Computed values

Ni$_{x}$Mg$_{1-x}$Ta$_{2}$O$_{6}$ (x = 0.917) (space group P4$_{2}$/mnm, No. 136), randomly mixed alloy by r²SCAN+U => ΔE$_{f}$ -2.83 eV atom⁻¹
Pd$_{x}$Ir$_{1-x}$Si (x = 0.75) (space group Pnma, No. 62), randomly mixed alloy by r2SCAN meta-GGA => ΔE$_{f}$ -0.60 eV atom⁻¹